Calculated properties

formula  symmetry  case  method  remark  result
non-crystalline In–Ga–Zn oxide with [In]:[Ga]:[Zn] = 5:1:6  -  Zn atom (with a share of the trapped electrons; neighbours O at 1.93, 2.01 and 2.09 Å; nearest metal In at 2.62 Å; 4.12 Å from the defect) at interstitial H (charge -1; as a hydroxyl; nearest metals Ga at 2.4 Å, In at 2.5 Å, Ga at 2.5 Å, Zn at 2.6 Å and Zn at 2.6 Å)  HSE06 ΔSCF on r2SCAN geometries  not checked against measurements; a learned potential made the glass; it may ionize in a larger cell; metals trap two of the electrons, and in HSE06 such forms are almost never as stable as charge +1; includes a lasting rearrangement of the glass; without the cell's charged background, about 0.2 eV higher per unit of positive charge  ΔEB(Zn 2p) with respect to the pristine-film Zn average -0.43 eV
rock salt MgO  -  pair made of a nitrogen-on-oxygen substitution and a hydrogen interstitial defect, charge -1, spin 1/2, about Cs symmetry, nucleus: Mg with 1 H at 1.88 Å and 6 O at 2.08 to 2.19 Å, 1.88 Å from the atom with the most spin, mean of 2 alike  r2SCAN on HSE06 geometries  this charge is never the stable one; the isotropic part lacks core polarization  isotropic part of the ²⁵Mg hyperfine tensor 2.18 MHz; b(²⁵Mg) = (A∥ − a)/2 -0.65 MHz
zinc blende GaAs  F-43m, no. 216  arsenic interstitial, total spin moment of 0 μB in the +1 charge state and 1 μB in the 0 charge state, with a metastable structure in the +1 charge state  DD-r2SCAN  -  ΔQ (+1/0) 3.85 amu^½ Å; ΔR_max between charge states +1 and 0 0.22 Å
non-crystalline In–Ga–Zn oxide with [In]:[Ga]:[Zn] = 1:1:4  -  O atom (bonded to 1 In, 1 Ga and 2 Zn at 1.90 to 2.17 Å), undefected host, quenched structure no. 6  HSE06 on r2SCAN geometries  such values missed their lab check; a learned potential made the glass  ¹⁷O quadrupole coupling C_Q (eQV_zz/h) 3.80 MHz